Simulation summary

When Pd2AuTe6 in P-31m, No. 162 (P-31m order with 33% unlike pairs) is calculated with DFT-HSE06, the mean density of states in a window of roughly ±0.4 eV centred on E_F is 0.450 states/eV per atom.
When MgHg5Te6 in P3m1 is calculated with DFT-HSE06, the calculated lowest direct bandgap is 0.252 eV.